Simulation summary

Crystal & System & Functional & Remark & In 1s binding energy shift in the initial-state approximation, relative to the In mean in the pristine film [eV] & In 1s BE shift (initial state only, same atom, defective minus pristine) [eV] \\
\hline
amorphous In-Ga-Zn oxide (In:Ga:Zn = 5:1:3) & In atom (bonded to 5 O; 3.37 Å from the defect) at interstitial H (charge +1; as a hydroxyl; nearest metals Zn at 2.4 Å, In at 2.5 Å, In at 2.8 Å, In at 3.0 Å and In at 3.1 Å) & DFT-r2SCAN & not checked against measurements; a learned potential made the glass; without the cell's charged background, about 0.2 eV higher per unit of positive charge; with the core hole its sign may differ & -0.02 & 0.10 \\